- [Y(C6H4O2)2(H2O)4]⁻ in aqueous solution, square antiprismatic, singlet, ligand bound by 4 phenolic O; ligand, in any protonation state: catecholate: ωB97M-V/SMD//B3LYP-D4 with 12 explicit outer waters net intrinsic atomic orbital charge of the outer-sphere water molecules -0.33 e
- [Cr(C2H6NO)(H2O)4]2+ in water, octahedral, quartet, ligand bound by 1 alcohol O and 1 amine N; ligand, in any protonation state: ethanolamine: ωB97M-V/SMD//B3LYP-D4 with 12 explicit outer waters net intrinsic atomic orbital charge of the outer-sphere water molecules 0.51 e
- aqueous [Pb(C2H4NO2)(OH)(H2O)], seesaw, singlet, ligand bound by 1 amine N and 1 carboxyl O; ligand, in any protonation state: glycinate: ωB97M-V/SMD//B3LYP-D4 with 12 explicit outer waters net intrinsic atomic orbital charge of the outer-sphere water molecules -0.22 e
- aqueous [Co(C2H5O7P2)(H2O)3], octahedral, quintet, ligand bound by 1 alcohol O and 2 phosphoryl O, protonated at phosphoryl O ×2; ligand, in any protonation state: 1-hydroxyethane-1,1-diphosphonate: ωB97M-V/SMD//B3LYP-D4 with 12 explicit outer waters (remark: a ligand is largely a radical, so the oxidation state is only formal) net intrinsic atomic orbital charge of the outer-sphere water molecules 0.23 e